DFT results

MgIn2HfO6 in R-3, -1.5% uniaxial strain along [1-100] by DFT (PBEsol) → conduction-band effective mass 0.33 mₑ
Pt-Ag-In compound Pt2AgIn4 in R-3m, at the lattice parameters of Ni2AgIn4 by HSE06 hybrid DFT → calculated E_gap 0.00 eV
copper indium aluminum selenide (Cu2InAlSe4) in Aem2 by PET-OMAD-S (machine-learned potential) → E_f -0.47 eV per atom
Co-Ag-Au-Sn compound CoAg3Au2Sn8 in Pm by DFT-LDA → DOS within ~0.4 eV of EF 0.458 states/eV per atom
Ga2AlPAs2 in Imm2 by r2SCAN meta-GGA → calculated E_gap 1.73 eV
Ti2Si2MoC5 in P3m1 by DFT-LDA (remark: doubtful: it includes the strain energy of another functional's geometry) → E_f 0.07 eV per atom
Hf6Sb2As in P-62m by PET-OMat-S (machine-learned potential) → shear modulus (VRH average) 46.81 GPa, Hill Young's modulus EH 124.6 GPa, elastic stiffness c11 175.5 GPa, elastic stiffness c12 92.70 GPa, elastic stiffness c13 103.3 GPa, elastic stiffness c33 157.0 GPa
Co-Ga-Al compound CoGaAl2 in Cmcm, -1% (010) biaxial strain by r2SCAN meta-GGA → DOS within ~0.2 eV of EF 0.345 states/eV per atom, strain energy per atom 1.669 meV atom⁻¹, average in-plane stress (tensile positive) -2.045 GPa
lanthanum niobium oxide (La3NbO7) in Cmcm, applied [001]–[100] shear of +3.6% by MN15 → calculated E_gap 6.29 eV [lab value: unstrained La3NbO7 (phase not stated): band gap 3.9 eV (powder)]
Hf-Mo-Ga compound Hf4MoGa in P4/mcc by r2SCAN+rVV10 → calculated E_gap 0.00 eV
niobium oxide (Nb2O5) in P-1, under 8 GPa pressure by HSE06+D3 → calculated E_gap 3.69 eV [lab value: Nb2O5 (orthorhombic, Pbam) at ambient pressure: band gap 3.5 eV]
Mn-Co-Zn compound MnCoZn2 in I4/mmm, under 3 GPa pressure by DFT (PBEsol) → change in cell volume -1.979 %